{"formula": "reaction H2* → 2 H* on Ru(0001) precovered with 1.9 PhEt per nm²", "case": "1.59 nm² cell, PhEt: ethylbenzene", "xc": "optB88-vdW//rev-vdW-DF2", "remark": "the same calculation in rev-vdW-DF2 missed its lab check on clean surfaces' barriers", "ETS − E(separately adsorbed products) [eV]": 0.81, "apparent activation energy relative to the gas-phase reactant [eV]": -0.24}